Simulation summary

We ran r2SCAN+D3(BJ) on WTi3Se8 [P-6m2] (using the WMo3Se8 cell parameters) and found that its average nearest-neighbor distance is 2.521 angstrom and its average of the 6 shortest interatomic distances from the Ti site is 2.518 angstrom.
When AlGaS3 [Pmm2] (on the lattice of AlGaSe3) is calculated with hybrid DFT (HSE06), the average nearest-neighbor distance is 2.259 angstrom and the mean first-shell distance at the S site is 2.315 angstrom.
We ran DFT (r2SCAN) on NiCu5Sn2 [Pmm2] (using the AgCu5Sn2 cell parameters) and found that its average nearest-neighbor distance is 2.643 angstrom and its average of the 12 shortest interatomic distances from the Ni site is 2.749 angstrom.
We ran DFT-PBEsol on Pb2OF2 [P42/nmc] (using the Sn2OF2 cell parameters) and found that its average nearest-neighbor distance is 2.310 angstrom and its average of the 6 shortest interatomic distances from the Pb site is 2.430 angstrom.
When TmMg3 [Pm-3m] (using the TmIn3 cell parameters) is calculated with DFT-PBEsol, the average nearest-neighbor distance is 3.221 angstrom and the average of the 12 shortest interatomic distances from the Mg site is 3.221 angstrom.
When Na3VSe4 [Imm2] (on the lattice of Ag3VSe4) is calculated with DFT-PBEsol, the average nearest-neighbor distance is 2.429 angstrom and the mean first-shell distance at the Na site is 2.788 angstrom.
We ran HSE06+D3 on trigonal Se [P3121] (+1.5% shear deformation between [11-20] and [0001]) and found that its average nearest-neighbor distance is 2.349 angstrom, its smallest first-neighbour distance of selenium is 2.349 angstrom and its distance from selenium to the furthest atom in its first coordination sphere is 2.351 angstrom.
We ran DFT (r2SCAN) on Sc8Si [I4/mmm] (using the Hf8Si cell parameters) and found that its average nearest-neighbor distance is 3.000 angstrom and its average of the 12 shortest interatomic distances from the Sc site is 3.103 angstrom.
We ran DFT (r2SCAN) on InNi8CuSn2 [P3m1] (on the lattice of PdNi8CuSn2) and found that its average nearest-neighbor distance is 2.511 angstrom and its average of the 8 shortest interatomic distances from the In site is 2.523 angstrom.
When Cs3RhF6 [C2/m] (uniaxially strained by +2% along [010], zero transverse strain) is calculated with DFT (r2SCAN), the average nearest-neighbor distance is 2.294 angstrom, the smallest first-neighbour distance of rhodium is 1.997 angstrom and the distance from rhodium to the furthest atom in its first coordination sphere is 1.999 angstrom.
We ran DFT-PBEsol on BaCd2 [P6/mmm] and found that its average nearest-neighbor distance is 3.182 angstrom, its unit cell dimension a is 5.161 angstrom, its unit cell dimension c is 3.993 angstrom and its average of the 3 shortest interatomic distances from the Cd site is 2.980 angstrom.
We ran DFT-PBEsol on Ga6PSb5 [Pmmm] (on the lattice of In6PSb5) and found that its average nearest-neighbor distance is 2.939 angstrom and its mean first-shell distance at the Ga site is 3.197 angstrom.